Simulation summary

cubic Y2O3, defect pair of the O self-interstitial and a substitutional Al impurity at the Y site (O_i–Al_Y), charge -2, C1 symmetry, local vibrational mode: the 3rd highest of 5, mainly a stretch of O-Al / r²SCAN (remark: its lab check passed, but had no case like this) / harmonic isotopic shift on replacing ¹⁶O with ¹⁸O at a site 1.80 Å from the defect's Al: -16.4 1/cm